We ran DFT (PBE) on monoclinic In3GaSbAs3 (space group Pm) (remark: doubtful) and found that its G_Hill is 24.17 GPa, its E_VRH is 61.70 GPa, its polycrystalline Poisson's ratio ν (Hill average) is 0.276, its estimated Vickers hardness (empirical correlation) is 3.650 GPa, its polycrystalline longitudinal sound velocity is 3.838 km s⁻¹ and its isotropic aggregate VS is 2.133 km s⁻¹. When VWO5 (space group Pmm2) is calculated with r2SCAN meta-GGA (remark: doubtful: it includes the strain energy of another functional's geometry), the enthalpy of formation is -2.3 eV atom⁻¹.